Computed values

According to r2SCAN, TlGeCl3 (space group #173) has an energy of formation of -1.0 eV per atom.